Task: estimate the r2SCAN result for B₄N₆ScY (No. 8).
Answer: volume per atom 8 Å^3/atom

Q: What does PBEsol give for Au3NbSe4 (P-43m)?
A: The ΔHf is -0.2 eV per atom.

Task: estimate the PBEsol result for Ta2NbPSe10 (Pmm2).
Answer: density of electronic states g(E) within roughly 0.4 eV on either side of the Fermi level 0.485 states/eV per atom

Task: estimate the MACE-MPA-0 (machine-learned potential) result for Si₈TaW₃ (No. 139) (+3% [001] uniaxial strain).
Answer: volume per atom 14 Å^3/atom

Q: What does PBE give for HfMoS₄ (No. 187)?
A: The calculated bandgap is 0.0 eV.

Q: What does PBE give for C₂Rh₆ScSe₂ (No. 6)?
A: The density of electronic states g(E) within roughly 0.4 eV on either side of the Fermi level is 0.598 states/eV per atom.

Task: estimate the vdW-DF result for AsIn₂N (No. 115).
Answer: volume per atom 24 Å^3/atom

Q: What does PBE give for ordered Sc₀.₅Ga₀.₅N (No. 123)?
A: The ΔHf is -0.9 eV per atom.

Task: estimate the r2SCAN result for AgAs₂GaZn (No. 10).
Answer: density of electronic states g(E) within roughly 0.2 eV on either side of the Fermi level 0.323 states/eV per atom

Q: What does PBE give for I₃PbTl (No. 63) (remark: without LO-TO splitting)?
A: The ω_max(Γ) is 97 cm^-1.

Q: What does PBEsol give for GeLi₂PbS₄ (No. 113)?
A: The density of electronic states g(E) within roughly 0.4 eV on either side of the Fermi level is 0.198 states/eV per atom and the total energy with respect to the I4̄2m-ordered phase is 256.6 meV per atom.

Task: estimate the PBE result for O₆SnSr₂Ti (No. 87) (uniaxially strained by +3% along [110], zero transverse strain).
Answer: mean nearest-neighbour distance 2.132 Å, shortest Sr–neighbor distance in the first coordination shell 2.654 Å and d_max from Sr to its first coordination shell 3.133 Å

Q: What does PBE give for As₂SZr₂ (No. 194)?
A: The ΔHf is -0.9 eV per atom.

Task: estimate the mBJ result for ordered Mg₀.₅Zn₀.₅O (No. 156) (-3% (0001) biaxial strain).
Answer: electron effective mass m* 0.44 m0

Task: estimate the r2SCAN result for C₂K₂Pt (No. 164).
Answer: volume per atom 24 Å^3/atom

Task: estimate the rSCAN result for ReMoSSe3 (P3m1).
Answer: density of electronic states g(E) within roughly 0.2 eV on either side of the Fermi level 0.489 states/eV per atom

Task: estimate the PBE+SOC result for a sheet of Ga2SeS (+1% biaxial strain in its plane) (remark: doubtful).
Answer: hole effective mass (harmonic mean over directions) 2.418 m0

Q: What does GLLB-SC give for Na₂O₃Zn₂ (No. 96) (+2% (100) biaxial strain)?
A: The hole effective mass (harmonic mean over directions) is 1.266 m0.

Task: estimate the PBEsol result for GeKLi₃O₄ (No. 2) (-1.5% (001) biaxial strain).
Answer: volume per atom 11 Å^3/atom

Task: estimate the PBEsol result for Sc4YN5 (Immm).
Answer: minimum optical phonon frequency ω_min at the Γ point (imaginary modes negative) 148.7 cm^-1

Task: estimate the SevenNet-0 (machine-learned potential) result for S₂SeSn₃ (No. 12) (C2/m site ordering).
Answer: total energy with respect to the Immm-ordered phase -5.068 meV per atom

Task: estimate the r2SCAN result for Al₃InO₈Zn₂ (No. 166).
Answer: electron effective mass m* 0.33 m0

Task: estimate the PBE+D3(BJ) result for INdO (No. 129) (under 4 GPa).
Answer: relative change in volume ΔV/V0 -10.46 %

Task: estimate the MACE-MPA-0 (machine-learned potential) result for O₇Sb₂Sn₂ (No. 227).
Answer: bulk elastic modulus 149 GPa